Simulation summary

1. a-InGaZnO$_4$ cooled at a rate of 270 × 10¹² K/s, nearest metal to an H on metal at interstitial H (charge -1): r2SCAN ΔSCF (remark: not checked against measurements; a learned potential made the glass; some sites include a lasting rearrangement of the glass; most sites probably have a lower form) scatter (1σ) of the core-level Ga 2p binding-energy shift (over 12 sites where that is Ga) 0.22 eV, scatter (1σ) of the core-level In 3d binding-energy shift (over 6 sites where that is In) 0.31 eV
2. amorphous oxide with a metal composition of In:Ga:Zn = 1:1:2, metal atom (of those within 4 Å) whose 1s level changes most at an O vacancy (charge +2): r2SCAN ΔSCF (remark: not checked against measurements; a learned potential made the glass; some sites aren't minima in HSE06; most sites include a lasting rearrangement of the glass) scatter (1σ) of the core-level Ga 2p binding-energy shift (over 4 sites where that is Ga) 0.35 eV
3. amorphous In-Ga-Zn oxide (In:Ga:Zn = 1:2:1), nearest metal to an H on metal at an O vacancy holding one H (charge +1): HSE06 ΔSCF on r2SCAN geometries (remark: not checked against measurements; a learned potential made the glass; some sites include a lasting rearrangement of the glass) scatter (1σ) of the core-level Ga 2p binding-energy shift (over 8 sites where that is Ga) 0.18 eV
4. amorphous In-Ga oxide (In:Ga = 1:2), nearest metal to an H on metal at an O vacancy holding one H (charge -1; with two electrons trapped on metals): HSE06 ΔSCF on r2SCAN geometries (remark: not checked against measurements; a learned potential made the glass; some sites may ionize in a larger cell; most sites are probably less stable than at charge +1) scatter (1σ) of the core-level Ga 2p binding-energy shift (over 4 sites where that is Ga) 0.33 eV
5. amorphous oxide with a metal composition of In:Ga:Zn = 2:3:1, metal with a share of the trapped electrons at an O vacancy holding one H (charge -1; with two electrons trapped on metals): HSE06 ΔSCF on r2SCAN geometries (remark: not checked against measurements; a learned potential made the glass; most sites may ionize in a larger cell; most sites are probably less stable than at charge +1) scatter (1σ) of the core-level Ga 2p binding-energy shift (over 5 sites where that is Ga) 0.24 eV
6. amorphous indium gallium oxide with an atomic In:Ga ratio of 1:1, nearest metal to an H on metal at an O vacancy holding two H (charge +2): HSE06 ΔSCF on r2SCAN geometries (remark: not checked against measurements; a learned potential made the glass; some sites aren't minima in HSE06) scatter (1σ) of the core-level Ga 2p binding-energy shift (over 4 sites where that is Ga) 0.33 eV
7. amorphous indium gallium oxide with an atomic In:Ga ratio of 3:1, nearest metal to an H on metal at an O vacancy holding one H (charge +1): r2SCAN ΔSCF (remark: not checked against measurements; a learned potential made the glass) scatter (1σ) of the core-level Ga 2p binding-energy shift (over 7 sites where that is Ga) 0.20 eV
8. amorphous Ga$_2$O$_3$, metal with a share of the trapped electrons at an O vacancy holding one H (charge -1; with two electrons trapped on metals): r2SCAN ΔSCF (remark: not checked against measurements; a learned potential made the glass; some sites include a lasting rearrangement of the glass; most sites are probably less stable than at charge +1) scatter (1σ) of the core-level Ga 2p binding-energy shift (over 22 sites where that is Ga) 0.30 eV
9. amorphous oxide with a metal composition of In:Ga:Zn = 3:1:1, nearest metal to an H on metal at an O vacancy holding one H (charge +1): HSE06 ΔSCF on r2SCAN geometries (remark: not checked against measurements; a learned potential made the glass) scatter (1σ) of the core-level Ga 2p binding-energy shift (over 4 sites where that is Ga) 0.26 eV
10. amorphous indium gallium oxide with an atomic In:Ga ratio of 1:5, nearest metal to an H on metal at an O vacancy holding one H (charge +1): LAK ΔSCF on r2SCAN geometries (remark: not checked against measurements; a learned potential made the glass; some sites include a lasting rearrangement of the glass) scatter (1σ) of the core-level Ga 2p binding-energy shift (over 6 sites where that is Ga) 0.31 eV
11. amorphous gallium zinc oxide with an atomic Ga:Zn ratio of 5:1, metal atom (of those within 4 Å) whose 1s level changes most at interstitial H (charge +1): r2SCAN ΔSCF (remark: not checked against measurements; a learned potential made the glass; some sites include a lasting rearrangement of the glass) scatter (1σ) of the core-level Ga 2p binding-energy shift (over 4 sites where that is Ga) 0.27 eV, scatter (1σ) of the core-level Zn 2p binding-energy shift (over 4 sites where that is Zn) 0.71 eV
12. amorphous oxide with a metal composition of In:Ga:Zn = 1:3:6, metal with a share of the trapped electrons at an O vacancy holding one H (charge -1; with two electrons trapped on metals): r2SCAN ΔSCF (remark: not checked against measurements; a learned potential made the glass; some sites may ionize in a larger cell; some sites aren't minima in HSE06; some sites include a lasting rearrangement of the glass; most sites are probably less stable than at charge +1) scatter (1σ) of the core-level Ga 2p binding-energy shift (over 7 sites where that is Ga) 0.20 eV
13. amorphous oxide with a metal composition of In:Ga:Zn = 2:1:2, metal with a share of the trapped electrons at an O vacancy holding one H (charge -1; with two electrons trapped on metals): LAK ΔSCF on r2SCAN geometries (remark: not checked against measurements; a learned potential made the glass; most sites may ionize in a larger cell; some sites aren't minima in HSE06; some sites include a lasting rearrangement of the glass; most sites are probably less stable than at charge +1) scatter (1σ) of the core-level Ga 2p binding-energy shift (over 5 sites where that is Ga) 0.10 eV
14. amorphous oxide with a metal composition of In:Ga:Zn = 2:1:1, metal with a share of the trapped electrons at an O vacancy holding one H (charge -1; with two electrons trapped on metals): LAK ΔSCF on r2SCAN geometries (remark: not checked against measurements; a learned potential made the glass; some sites may ionize in a larger cell; some sites aren't minima in HSE06; some sites include a lasting rearrangement of the glass; most sites are probably less stable than at charge +1) scatter (1σ) of the core-level Ga 2p binding-energy shift (over 7 sites where that is Ga) 0.39 eV
15. amorphous oxide with a metal composition of In:Ga:Zn = 1:3:2, metal atom (of those within 4 Å) whose 1s level changes most at interstitial H (charge +1): LAK ΔSCF on r2SCAN geometries (remark: not checked against measurements; a learned potential made the glass) scatter (1σ) of the core-level Ga 2p binding-energy shift (over 8 sites where that is Ga) 0.24 eV, scatter (1σ) of the core-level Zn 2p binding-energy shift (over 10 sites where that is Zn) 0.35 eV